Simulation summary

Within transition-state theory on optB88-vdW//r²SCAN+rVV10, the reaction O-H* + HfCl4 → O-HfCl3* + HCl at a full inhibitor layer of 3-hexyne (bound by hexyne + H* → C6H11*; 2.8 per nm²) on Cu2O(100) surface bearing 5.6 bridging OH groups per nm², representing the native oxide of copper (supercell area 1.43 nm², p_gas = 10 Pa) (remark: not checked against measurements; a higher saddle may lie on the way; an unconfirmed saddle; the rate leaves out the wait in a deeper state, so may be far too fast; with estimated vibrations) is found to have an activation energy for reaction out of the adsorbed state from the Arrhenius equation at 250 °C of 0.79 eV, a lg(k/s⁻¹) for the reaction starting from the adsorbed state, 250 °C of 5.5 and a log10 of the reaction probability at 250 °C of -2.2. Within transition-state theory on rev-vdW-DF2//r²SCAN+rVV10, the reaction Mo(cht)(CO)3 → C10H7MoO3* + H* (by C-H scission; Mo(cht)(CO)3 = tricarbonyl(cycloheptatriene)molybdenum) on bare Co(0001) (0.84 nm² cell, gas at 10 Pa) (remark: this method missed its lab check on sticking probabilities; a higher saddle may lie on the way; a lower path may exist; crowded by its periodic images; other bonds change too; with estimated vibrations) is found to have an activation energy for reaction out of the adsorbed state from the Arrhenius equation at 250 °C of 0.92 eV, a lg(k/s⁻¹) for the reaction starting from the adsorbed state, 250 °C of 4.2, a log10 of the rate constant of the reverse reaction in s⁻¹ at 250 °C of 5.2 and a log10 of the reaction probability at 250 °C of 0.0. Within transition-state theory on optB88-vdW//r²SCAN+rVV10, the reaction [C4H7O2]* + MoO2Cl2 → Cl* + [C4H7O2]MoO2Cl* at a full inhibitor layer of butanoic acid (bound by nPrCOOH → C4H7O2* + ½ H2; 5.6 per nm²) on bare TiN(100) (1.78 nm² cell, gas at 10 Pa) (remark: not checked against measurements; from a constrained structure, not a true saddle; the adsorbed precursor is ionized, so this holds only at about one per cell; the constraint may raise the top; with estimated vibrations) is found to have an activation energy for reaction out of the adsorbed state from the Arrhenius equation at 400 °C of 1.93 eV, a lg(k/s⁻¹) for the reaction starting from the adsorbed state, 400 °C of -3.9 and a log10 of the site-normalized forward reaction rate in s⁻¹ at 400 °C, treating the reaction as irreversible of -11.1. Within transition-state theory on r²SCAN+rVV10, the reaction O-H* + MoCl5 → O-MoCl4* + HCl at a full inhibitor layer of acetylacetone (enol) (bound by Hacac + OH* → C5H7O2* + H2O; 3.3 per nm²) on amorphous HfO2 with 6.7 OH per 100 Å² of surface (supercell area 1.19 nm², p_gas = 10 Pa) (remark: not checked against measurements; an electron may have moved between the precursor and the surface; from a constrained structure, not a true saddle; one patch of a glass that a learned potential made; the adsorbed precursor is ionized, so this holds only at about one per cell; with estimated vibrations) is found to have an activation energy for reaction out of the adsorbed state from the Arrhenius equation at 400 °C of 0.90 eV, a lg(A/s⁻¹) for the forward reaction of the adsorbed reactant, T = 400 °C of 10.5 and a lg(k/s⁻¹) for the reaction starting from the adsorbed state, 400 °C of 3.8. Within transition-state theory on HSE06-D3(BJ)//r²SCAN+rVV10, the reaction O-[C3H9Si]* + HfCl4 → O-HfCl3* + [C3H9Si]Cl at a full inhibitor layer of (dimethylamino)trimethylsilane (bound by SiMe3(NMe2) + H* → SiC3H9* + C2H7N; 2.8 per nm²) on (0001)-oriented wurtzite ZnO with a hydroxyl-terminated surface carrying 5.6 bridged OH groups/nm² (supercell area 1.44 nm², p_gas = 10 Pa) (remark: not checked against measurements; from a constrained structure, not a true saddle; the polar slab has an unscreened field; the top may be a constrained point on the way into the layer; with estimated vibrations) is found to have an activation energy for reaction out of the adsorbed state from the Arrhenius equation at 250 °C of 0.50 eV, a lg(k/s⁻¹) for the reaction starting from the adsorbed state, 250 °C of 7.3 and a log10 of the reaction probability at 250 °C of -6.1. Within transition-state theory on optB88-vdW//r²SCAN+rVV10, the reaction Ru(C5H5)(CO)2* + H2 → RuH(C5H5)(CO)2* + H* (with that H on an atom that held the fragment, and then RuC7H6O2 leaves to the gas) on amorphous WO3 with 4.1 OH per nm² (a model of tungsten's native oxide), carrying the product of O-H* + RuCpEt(CO)2 → O-Ru(C5H5)(CO)2* + C2H6 (supercell area 1.46 nm², p_gas = 10 Pa) (remark: not checked against measurements; one patch of a glass that a learned potential made; the precursor's own reaction is doubtful) is found to have an activation energy for reaction out of the adsorbed state from the Arrhenius equation at 250 °C of 1.15 eV, a lg(k/s⁻¹) for the reaction starting from the adsorbed state, 250 °C of 1.3, a log10 of the rate constant of the reverse reaction in s⁻¹ at 250 °C of 3.8, a k_B T² d ln k_des/dT for the gaseous product at 250 °C of 0.89 eV, a log10 k in s⁻¹ for the product desorption step at 250 °C of 9.4 and a log10 of the reaction probability at 250 °C of -11.9. The reaction Hf(NMe2)4 → C8H23HfN4* + H* (by C-H scission; Hf(NMe2)4 = tetrakis(dimethylamido)hafnium) at a full inhibitor layer of tris(dimethylamino)(methyl)silane (bound by SiMe(NMe2)3 → SiC5H15N2* + C2H6N*; 1.3 per nm²), less one molecule per cell, on bare (110) face of tungsten (supercell area 1.48 nm², p_gas = 10 Pa) was studied in transition-state theory on optB88-vdW//r²SCAN+rVV10 (remark: not checked against measurements; with estimated vibrations), where its activation energy for reaction out of the adsorbed state from the Arrhenius equation at 250 °C equals 0.39 eV, its lg(k/s⁻¹) for the reaction starting from the adsorbed state, 250 °C equals 9.3, its log10 of the rate constant of the reverse reaction in s⁻¹ at 250 °C equals 4.0 and its log10 of the reaction probability at 250 °C equals 0.0. The reaction [C4H11O3Si]H* + MoCl5 → [C4H11O3Si]MoCl4* + HCl at a full inhibitor layer of butyltrihydroxysilane (bound by Si(nBu)(OH)3 → SiC4H11O3* + ½ H2; 5.2 per nm²) on bare (110) face of molybdenum (supercell area 1.54 nm², p_gas = 10 Pa) was studied in transition-state theory on rev-vdW-DF2//r²SCAN+rVV10 (remark: not checked against measurements; an unconfirmed saddle; each molecule is taken to wait as the bound ion; the adsorbed precursor is ionized, so this holds only at about one per cell; the reference layer relaxed to a lower form; with estimated vibrations), where its activation energy for reaction out of the adsorbed state from the Arrhenius equation at 400 °C equals 1.69 eV and its lg(k/s⁻¹) for the reaction starting from the adsorbed state, 400 °C equals -0.6.